DFT results

crystal & space group & case & functional & remark & calculated bandgap energy [eV] & lab value \\
\hline
MnPd2Co3 & No. 12 & - & HISS & - & 0.00 & - \\
In4NSb3 & No. 156 & - & r2SCAN+SOC & - & 0.00 & - \\
Hf2TiSe3Te3 & No. 156 & - & HSE06 & - & 0.00 & - \\
C15H10O2 & No. 2 & at p = 4.5 GPa & LDA & - & 1.40 & - \\
Rb2NaP & P63/mmc & - & B1WC & - & 1.08 & - \\
CaV2O5 & Pmmn & - & BEEF-vdW & not the ground state & 0.45 & - \\
Ba2MoO5 & I4mm & - & GW (G0W0 from HSE06) & - & 5.44 & - \\
Ca5N2SeS & No. 8 & - & HSE06 & - & 2.23 & - \\
alpha-arsenic telluride & - & biaxial ε∥ = -0.8%, (100) plane & r2SCAN+D3(BJ) & - & 0.54 & unstrained As2Te3 (C2/m): band gap = 1.0 eV (298 K) \\
Sc2Al3SiGe & No. 2 & P-1-type order, 100% pairs of dissimilar atoms & OFR2 & - & 0.00 & - \\
Ge4STe3 & No. 160 & biaxial ε∥ = +1%, (0001) plane & r2SCAN & - & 0.31 & - \\
Sc2PdSb3 & No. 115 & biaxial ε∥ = +1.5%, (001) plane & HSE06 & - & 0.00 & - \\
BeZn3S2Se2 & No. 160 & - & HSE06 & - & 3.05 & - \\
LaFCl2 & No. 160 & uniaxial [1-100] strain of +1% & HSE06+D3 & - & 5.96 & - \\
sulfur (S) & No. 14 & biaxial ε∥ = -2.4%, (100) plane & HSE03 & - & 3.01 & unstrained S (Fddd): band gap = 2.6 eV (300 K) \\
MgHgSeTe & No. 25 & at the lattice parameters of CdHgSeTe & HSEsol & - & 1.05 & - \\
Fe4GaAl5 & P4/mmm & spins ferromagnetic & r2SCAN & - & 0.00 & - \\
Zr2NiS4 & No. 8 & - & PBE0 & - & 1.41 & - \\
PtB & I41/amd & - & HISS & - & 0.00 & - \\
BaAg2Sn3 & No. 191 & - & HSE06 & - & 0.00 & - \\
Mg2Au2Ga & No. 71 & - & rev-vdW-DF2 & - & 0.00 & - \\
BaSBr & No. 71 & - & r2SCANh & - & 3.40 & - \\
BaBiSe2F & No. 129 & uniaxial [110] strain of +0.5% & LDA & - & 0.60 & - \\
In3AlGaPAs4 & No. 5 & -4.5% (100) biaxial strain, out-of-plane dimension fixed & PBEsol & - & 0.69 & - \\